Calculated properties

α-quartz GeO2 (P3121), P on Ge's site next to Y on Ge's site, charge +1, spin 1/2, about C1 symmetry, nucleus: O with 1 Ge at 1.71 Å and 1 Y at 2.06 Å, 2.87 Å from the atom with the most spin
functional: HSE
remark: a lower, rearranged state exists
smallest-magnitude principal value of the ¹⁷O hyperfine tensor: -1.89 MHz
¹⁷O A-tensor eigenvalue of intermediate magnitude: -2.03 MHz
¹⁷O principal hyperfine coupling constant (largest in magnitude): -24.8 MHz
core-polarization contribution to the ¹⁷O isotropic hyperfine coupling constant: 6.30 MHz

cation–anion codoped Pca2₁ HfO2 (La on 6.25% of cation sites, H on 3.12% of anion sites), stress-free, one Hf30La2O62H2 SQS, homogeneous ferroelectric reversal along the tetragonal-mediated path
functional: HSE06 on r²SCAN+rVV10 geometries
remark: not checked against measurements; the tetragonal structure is distorted
polarization reversal barrier: 78.0 meV per formula unit

*CHCHCCHCCH + *O → *CHCCHCCHC + *OH on Rh(100)
functional: harmonic transition-state theory on RPBE//rev-vdW-DF2
log10 of the site-normalized forward rate constant in s⁻¹ at unit coverages, 200 °C: 1.2
log10 of the site-normalized forward rate constant in s⁻¹ at unit coverages, 300 °C: 3.1
log10 of the site-normalized forward rate constant in s⁻¹ at unit coverages, 400 °C: 4.5
log₁₀(k_−1/s⁻¹), reverse step, per site with θ = 1 for each reacting adsorbate, T = 300 °C: 2.4

amorphous In-Zn-O with In:Zn = 1:2, O atom (bonded to 1 In and 3 Zn; 3.83 Å from the defect) at an O vacancy holding one H (charge +1; as H on metal; the missing O was bonded to 4 Zn; nearest metals Zn at 1.8 Å, Zn at 1.8 Å, Zn at 2.0 Å, Zn at 2.4 Å and Zn at 3.1 Å)
functional: HSE06 on r²SCAN geometries
remark: such values missed their lab check; a learned potential made the glass
C_Q(¹⁷O): -2.01 MHz

reaction Ru(Me-amd)(CO)2* → Ru(CO)2* + Me-amd* on Al/Ru-terminated RuAl(110), Me-amd: N,N'-dimethylacetamidinate
functional: harmonic transition-state theory on rev-vdW-DF2
remark: this method missed its lab check on barriers; only an estimate, as no saddle converged
log10(k1/s⁻¹), forward step, T = 200 °C: 4.6
log10(k1/s⁻¹), forward step, T = 300 °C: 6.0
log10(k1/s⁻¹), forward step, T = 400 °C: 7.1
log₁₀(k_−1/s⁻¹), reverse step, per site with θ = 1 for each reacting adsorbate, T = 300 °C: 6.5

self-supporting (101)-cut sheet of tetragonal anatase (I41/amd) TiO2 made up of 6 layers of cations, 2×1, no adsorbates, 2 Gd_Ti + 1 V_O / 39 Å², dopants in the outermost cation layer
functional: r²SCAN+rVV10
remark: not checked against measurements; the k-mesh can miss a band edge; 4f levels left out
E_vac − E_VBM at the surface closest to the dopants: 6.35 eV
ionization energy at the surface far from the dopants: 7.69 eV
EA (surface nearest the dopants): 3.71 eV
electron affinity χ on the far side of the film: 5.06 eV
calculated E_gap (counting any surface states): 2.6 eV

Mn diffusion along the coincidence interface of Cu(111) with two sheets of 2H-MoS2, matched at 19:12 surface cells, rotated by 6.6°, MoS2 strained by -0.2% and -0.2%
functional: RPBE+D4
remark: the same calculation in r2SCAN missed its lab check; an idealized interface
ΔE_sub of Mn relative to the most stable Mn state there: 0.00 eV
energy of the Mn–vacancy complex on Cu sites above the most stable Mn configuration there: 0.73 eV
interstitial or interstitialcy Mn defect energy, with the most stable Mn state there as zero: 1.03 eV

gaseous C6F5, name: pentafluorophenyl radical
functional: G0W0@ωB97X-D3(BJ)//ωB97X-D3(BJ)
remark: not checked against measurements
binding energy of occupied level 1, counted from the highest, with levels of like energy grouped: 10.1 eV
binding energy of occupied level 2, counted from the highest, with levels of like energy grouped: 10.3 eV
binding energy of occupied level 3, counted from the highest, with levels of like energy grouped: 10.5 eV
binding energy of occupied level 4, counted from the highest, with levels of like energy grouped: 11.9 eV
binding energy of occupied level 5, counted from the highest, with levels of like energy grouped: 13.4 eV
binding energy of occupied level 6, counted from the highest, with levels of like energy grouped: 14.3 eV